DFT results

the reaction AlH(N(CH3)2)2* → AlH(N(CH3)2)* + N(CH3)2* on Al-terminated Al3Ti(110) | harmonic transition-state theory on rev-vdW-DF2 (remark: this method missed its lab check on barriers) | log₁₀ of the forward rate constant k$_{f}$ (s⁻¹) at 200 °C: 3.6 | log₁₀ of the forward rate constant k$_{f}$ (s⁻¹) at 300 °C: 5.5 | log₁₀ of the forward rate constant k$_{f}$ (s⁻¹) at 400 °C: 6.7 | log10 of the site-normalized backward rate constant in s⁻¹ at unit coverages, 300 °C: 6.4 | log10 of the reactive sticking probability at 300 °C: 0.0
the reaction acac* + HI* → Hacac* + I* on Mo(110), Hacac: acetylacetone (enol), acac: acetylacetonate | harmonic transition-state theory on RPBE//rev-vdW-DF2 | log10(k$_{f}$/s⁻¹) at 200 °C, per site at unit coverages: 10.4 | log10(k$_{f}$/s⁻¹) at 300 °C, per site at unit coverages: 10.7 | log10(k$_{f}$/s⁻¹) at 400 °C, per site at unit coverages: 10.9 | log10 of the site-normalized backward rate constant in s⁻¹ at unit coverages, 300 °C: 2.9
CH$_{2}$C(OH)CHCO* dissociation to CH$_{2}$C(O)CHCO* + H* at the (0001) surface of ruthenium | harmonic transition-state theory on RPBE//rev-vdW-DF2 | log₁₀ of the forward rate constant k$_{f}$ (s⁻¹) at 200 °C: 9.2 | log₁₀ of the forward rate constant k$_{f}$ (s⁻¹) at 300 °C: 9.8 | log₁₀ of the forward rate constant k$_{f}$ (s⁻¹) at 400 °C: 10.3 | log10 of the site-normalized backward rate constant in s⁻¹ at unit coverages, 300 °C: 4.3 | log10 of the reactive sticking probability at 300 °C: 0.0
the reaction Co(EtCp)2* → Co(cyclo[C(CHCH3)CHCHCHCH])(EtCp)* + H* on Al/Co-terminated CoAl(110) | harmonic transition-state theory on r2SCAN+rVV10//rev-vdW-DF2 (remark: the same calculation in rev-vdW-DF2 missed its lab check on barriers; the slab's lower magnetic state isn't used) | log₁₀ of the forward rate constant k$_{f}$ (s⁻¹) at 200 °C: 6.8 | log₁₀ of the forward rate constant k$_{f}$ (s⁻¹) at 300 °C: 7.9 | log₁₀ of the forward rate constant k$_{f}$ (s⁻¹) at 400 °C: 8.7 | log10 of the site-normalized backward rate constant in s⁻¹ at unit coverages, 300 °C: -1.1 | log10 of the reactive sticking probability at 300 °C: 0.0
surface step CH$_{3}$N(ads) → CH$_{2}$N(ads) + H(ads) on CsCl-structured RuSi(110) with mixed Ru/Si termination | harmonic transition-state theory on RPBE//rev-vdW-DF2 | log₁₀ of the forward rate constant k$_{f}$ (s⁻¹) at 200 °C: 3.6 | log₁₀ of the forward rate constant k$_{f}$ (s⁻¹) at 300 °C: 5.2 | log₁₀ of the forward rate constant k$_{f}$ (s⁻¹) at 400 °C: 6.4 | log10 of the site-normalized backward rate constant in s⁻¹ at unit coverages, 300 °C: 7.3
breakdown of CH$_{2}$NC already adsorbed on Ni/Si-terminated NiSi(111) into CH$_{2}$* and CN* | harmonic transition-state theory on optB88-vdW//rev-vdW-DF2 (remark: the same calculation in rev-vdW-DF2 missed its lab check on barriers; the surface itself rearranges) | log₁₀ of the forward rate constant k$_{f}$ (s⁻¹) at 200 °C: -0.7 | log₁₀ of the forward rate constant k$_{f}$ (s⁻¹) at 300 °C: 1.9 | log₁₀ of the forward rate constant k$_{f}$ (s⁻¹) at 400 °C: 3.7 | log10 of the site-normalized backward rate constant in s⁻¹ at unit coverages, 300 °C: -2.7
reaction Ir(CH2CHCHCH2)(Cp)* → Ir(CH2CHCCH2)(Cp)* + H* on Ir(211) | harmonic transition-state theory on optB88-vdW//rev-vdW-DF2 (remark: the same calculation in rev-vdW-DF2 missed its lab check on barriers; the barrier may be far too high, as the path may not begin at the reactant's lowest pose) | log₁₀ of the forward rate constant k$_{f}$ (s⁻¹) at 200 °C: 9.2 | log₁₀ of the forward rate constant k$_{f}$ (s⁻¹) at 300 °C: 10.0 | log₁₀ of the forward rate constant k$_{f}$ (s⁻¹) at 400 °C: 10.5 | log10 of the site-normalized backward rate constant in s⁻¹ at unit coverages, 300 °C: -1.4 | log10 of the reactive sticking probability at 300 °C: 0.0
POF$_{3}$* dissociation to PF$_{3}$* + O* at the (211) surface of rhodium | harmonic transition-state theory on RPBE//rev-vdW-DF2 | log₁₀ of the forward rate constant k$_{f}$ (s⁻¹) at 200 °C: 12.2 | log₁₀ of the forward rate constant k$_{f}$ (s⁻¹) at 300 °C: 12.3 | log₁₀ of the forward rate constant k$_{f}$ (s⁻¹) at 400 °C: 12.4 | log10 of the site-normalized backward rate constant in s⁻¹ at unit coverages, 300 °C: 4.1 | log10 of the reactive sticking probability at 300 °C: -5.2